Calculated properties

ordered Sn0.25Si0.25Ge0.5C (I212121, No. 24) | GGA-PBEsol | energy of formation: 0.3 eV/atom
Zr6InC (R-3, No. 148) | GGA-PBEsol | energy of formation: -0.3 eV/atom
La2Rh5B4 (Fmmm, No. 69) | WC (remark: doubtful: it includes the strain energy of another functional's geometry) | energy of formation: -0.7 eV/atom
CuWS4 (C2/c, No. 15) | r2SCAN+rVV10 | energy of formation: -0.3 eV/atom
ordered Sn0.6Si0.4 (Imma, No. 74) | HSE | energy of formation: 0.2 eV/atom
ordered Mg0.5Hg0.5GaAlS3Se (P1, No. 1) | r²SCAN | energy of formation: -1.0 eV/atom
ordered In0.5Ga0.5Se0.875Te0.125 (Pm, No. 6) | MS-PBEl (remark: doubtful: it includes the strain energy of another functional's geometry) | energy of formation: -0.5 eV/atom
α-As2Te3 (C2/m) | vdW-DF-C09 (remark: doubtful: it includes the strain energy of another functional's geometry) | energy of formation: 0.0 eV/atom; vs observed: formation enthalpy = -9 kcal/mol (298 K)
GaBP2 (Cmmm, No. 65) | r²SCAN | energy of formation: -0.2 eV/atom
tetragonal CaTiO3 perovskite | RPA@r2SCAN | energy of formation: -3.4 eV/atom; vs observed: CaTiO3 (Pnma): formation enthalpy = -1660.6 kJ/mol (298 K)
Hf3NbPt4Ge4 (Pm, No. 6) | GGA-PBEsol | energy of formation: -0.9 eV/atom
Mg2CdZnS4 (Cm) | GGA-PBEsol | energy of formation: -1.1 eV/atom